CoS2 (Pnnm) | r2SCAN+rVV10 | maximum atomic magnetic moment μ_max: 1.05 μB | μ0M: 0.27 T | Fermi-level spin polarization magnitude: 100 % | energy change from FM to the most stable non-FM ordering: 51 meV per magnetic atom [measured: CoS2 (Pa-3): saturation moment per atom = 0.28 μB (ground state); CoS2 (phase not stated): ordered moment = 0.92 μB (single crystal, for Co, 1.8 K, polarized neutron scattering)]
NiCo2SnO6 (R3) | r2SCAN+U+rVV10 | maximum atomic magnetic moment μ_max: 1.65 μB | energy change from FM to the most stable non-FM ordering: 2 meV per magnetic atom
ErFeC (P42/mmc) | r²SCAN (remark: 4f moments left out) | maximum atomic magnetic moment μ_max: 1.98 μB | μ0M: 0.00 T | Fermi-level spin polarization magnitude: 0.00 % | energy change from FM to the most stable non-FM ordering: -199 meV per magnetic atom
CuRuO3 (P2/m) | r²SCAN | maximum atomic magnetic moment μ_max: 0.87 μB | μ0M: 0.00 T | Fermi-level spin polarization magnitude: 0.00 %
Mg12Co3Ru5 (R3) | r²SCAN | maximum atomic magnetic moment μ_max: 1.81 μB | μ0M: 0.25 T | Fermi-level spin polarization magnitude: 17 % | energy change from FM to the most stable non-FM ordering: 30 meV per magnetic atom
Sr2As (R-3m) | r2SCAN+rVV10 (remark: the magnetic order is undecided) | maximum atomic magnetic moment μ_max: 0.07 μB | μ0M: 0.07 T | Fermi-level spin polarization magnitude: 39 %
Ca4NiO5 (P-3m1) | r2SCAN+U (remark: the magnetic order is undecided) | maximum atomic magnetic moment μ_max: 1.70 μB | μ0M: 0.18 T | energy change from FM to the most stable non-FM ordering: 0.0 meV per magnetic atom
PdC (P3) | r2SCAN+rVV10 (remark: the magnetic order is undecided) | maximum atomic magnetic moment μ_max: 0.48 μB | μ0M: 0.17 T | Fermi-level spin polarization magnitude: 73 % | energy change from FM to the most stable non-FM ordering: 0.0 meV per magnetic atom
Ti3VO5 (Cm) | r²SCAN (remark: the magnetic order is undecided) | maximum atomic magnetic moment μ_max: 1.75 μB | μ0M: 0.00 T | Fermi-level spin polarization magnitude: 0.00 % | energy change from FM to the most stable non-FM ordering: -1 meV per magnetic atom
RbNa4Hf3Ti4Te14 (P-3m1) | r²SCAN (remark: the magnetic order is undecided) | maximum atomic magnetic moment μ_max: 0.95 μB | μ0M: 0.01 T | Fermi-level spin polarization magnitude: 4 % | energy change from FM to the most stable non-FM ordering: -1 meV per magnetic atom
Mg9Nb7O24 (R3) | r²SCAN | maximum atomic magnetic moment μ_max: 0.53 μB | μ0M: 0.13 T | Fermi-level spin polarization magnitude: 100 % | energy change from FM to the most stable non-FM ordering: 18 meV per magnetic atom
Y2AgIn2 (Pmc21) | r²SCAN | maximum atomic magnetic moment μ_max: 0.25 μB | μ0M: 0.00 T | Fermi-level spin polarization magnitude: 0.00 % | energy change from FM to the most stable non-FM ordering: -8 meV per magnetic atom
LaV2Ag (Pmma) | r²SCAN | maximum atomic magnetic moment μ_max: 1.84 μB | μ0M: 0.03 T | Fermi-level spin polarization magnitude: 2 %
BaLaYMnO6 (P21) | r2SCAN+U | maximum atomic magnetic moment μ_max: 2.61 μB | μ0M: 0.00 T | energy change from FM to the most stable non-FM ordering: -4.1 meV per magnetic atom
MgVSe2 (Pmma) | r2SCAN+rVV10 | maximum atomic magnetic moment μ_max: 2.43 μB | μ0M: 0.00 T | energy change from FM to the most stable non-FM ordering: -177 meV per magnetic atom
FeRhO3 (R3c) | r2SCAN+U | maximum atomic magnetic moment μ_max: 3.88 μB | μ0M: 0.00 T | energy change from FM to the most stable non-FM ordering: -123 meV per magnetic atom
CrRu2Rh2 (Cmcm) | r²SCAN | maximum atomic magnetic moment μ_max: 2.52 μB | μ0M: 0.00 T | Fermi-level spin polarization magnitude: 0.00 % | energy change from FM to the most stable non-FM ordering: -163 meV per magnetic atom
Co2Sc2Se5 (C2/m) | r2SCAN+rVV10 | maximum atomic magnetic moment μ_max: 2.36 μB | μ0M: 0.00 T | energy change from FM to the most stable non-FM ordering: -144 meV per magnetic atom
Cu5Sc2AlF24 (P2/m) | r2SCAN+U | maximum atomic magnetic moment μ_max: 1.24 μB | μ0M: 0.00 T | energy change from FM to the most stable non-FM ordering: -58 meV per magnetic atom
ScMn7Co16Si8 (Fm-3m) | r²SCAN | maximum atomic magnetic moment μ_max: 3.16 μB | μ0M: 1.19 T | Fermi-level spin polarization magnitude: 100 % | energy change from FM to the most stable non-FM ordering: 46 meV per magnetic atom
Cu2VO5 (P-1) | r²SCAN | maximum atomic magnetic moment μ_max: 0.92 μB | μ0M: 0.00 T | energy change from FM to the most stable non-FM ordering: -7 meV per magnetic atom
CrAuAl2 (Fm-3m) | r²SCAN | maximum atomic magnetic moment μ_max: 3.57 μB | μ0M: 0.75 T | Fermi-level spin polarization magnitude: 29 % | energy change from FM to the most stable non-FM ordering: 216 meV per magnetic atom
RuTaO5 (P2/m) | r2SCAN+rVV10 | maximum atomic magnetic moment μ_max: 1.04 μB | μ0M: 0.00 T | energy change from FM to the most stable non-FM ordering: -52 meV per magnetic atom
Gd3O4 (Pnma) | r2SCAN+rVV10 | maximum atomic magnetic moment μ_max: 6.98 μB | μ0M: 0.00 T | energy change from FM to the most stable non-FM ordering: -35 meV per magnetic atom
Zn10Fe3P11S36 (P1) | r2SCAN+rVV10 | maximum atomic magnetic moment μ_max: 3.29 μB | μ0M: 0.03 T | energy change from FM to the most stable non-FM ordering: -192 meV per magnetic atom
Li2MnSiO4 (Pmn21) | HSE06 | maximum atomic magnetic moment μ_max: 4.09 μB | μ0M: 0.00 T | energy change from FM to the most stable non-FM ordering: -6 meV per magnetic atom
SrMnO2 (Pca21) | r²SCAN | maximum atomic magnetic moment μ_max: 3.78 μB | μ0M: 0.00 T | energy change from FM to the most stable non-FM ordering: -140.3 meV per magnetic atom
FeRuP3 (Cmc21) | r2SCAN+rVV10 | maximum atomic magnetic moment μ_max: 0.95 μB | μ0M: 0.00 T | Fermi-level spin polarization magnitude: 0.00 % | energy change from FM to the most stable non-FM ordering: -42 meV per magnetic atom
TiMnH (R3) | r²SCAN | maximum atomic magnetic moment μ_max: 2.63 μB | μ0M: 0.69 T | Fermi-level spin polarization magnitude: 22 % | energy change from FM to the most stable non-FM ordering: 50 meV per magnetic atom
spinel MnFe2O4 | r2SCAN+U | maximum atomic magnetic moment μ_max: 3.99 μB | μ0M: 0.75 T | energy change from FM to the most stable non-FM ordering: -170 meV per magnetic atom [measured: ordered moment = 4.6 μB (spinel, powder, for Mn, 4.2 K, mean over tetrahedral A site, about 81% Mn, rest Fe, neutron diffraction), saturation magnetisation = 0.503 T (spinel, 293 K)]
ZnCrTe2 (I-42d) | r2SCAN+rVV10 | maximum atomic magnetic moment μ_max: 3.68 μB | μ0M: 0.40 T | Fermi-level spin polarization magnitude: 100 % | energy change from FM to the most stable non-FM ordering: 42 meV per magnetic atom
Co2N (Pnnm) | r²SCAN | maximum atomic magnetic moment μ_max: 1.10 μB | μ0M: 0.00 T | Fermi-level spin polarization magnitude: 0.00 % | energy change from FM to the most stable non-FM ordering: -28 meV per magnetic atom